Simulation summary

[BEEF-vdW] HfZrBiSb (P-3m1, no. 164), Sn substitutional on Sb (Sn_Sb) (next to 6 Zr), 1 in every 8 substituted: density of states N(E) averaged over approximately EF ± 0.4 eV = 0.447 states/eV per atom
[DFT-r2SCAN] Lu3Ni2PdPb3 (P-62m, no. 189): average volume per atom = 20.6 Å³ per atom
[r2SCAN+rVV10] Mg2Ag4Ga2OF13 (Pm, no. 6), intermediate pair configuration: net spin magnetization integrated over the cell = 2 Bohr magnetons, largest local magnetic moment (spin contribution) = 0.437 Bohr magnetons, pair interaction energy (negative = attractive) = -0.082 eV
[SevenNet-l3i5 (machine-learned potential)] Sc2NbZn (P4/mmm), (110) surface, 4.3 Å film: surface formation energy = 0.66 J/m^2